First-principles data

crystal  space group  case  theory  remark  result
Ti6TaCo5  Immm  neutral Ti vacancy (next to 7 Co, 1 Ta and 6 Ti), 24-atom cell  SOGGA  doubtful  total magnetic moment per cell 2.324 Bohr magnetons
cubic Bi4Si3O12  I-43d  Cu_{Bi} center, 1 in every 8 substituted  r²SCAN  -  total magnetic moment per cell 2 Bohr magnetons; largest atomic spin magnetic moment 0.918 Bohr magnetons
orthorhombic KH2N  P21212  neutral V_{H} center, 32-atom simulation cell  HLE17  -  total magnetic moment per cell 1 Bohr magnetons; largest atomic spin magnetic moment 0.677 Bohr magnetons
rhombohedral GaS  R-3m  W_{Ga} center, 1 in every 14 substituted  r2SCAN+D3(BJ)  -  total magnetic moment per cell 1 Bohr magnetons; largest atomic spin magnetic moment 0.572 Bohr magnetons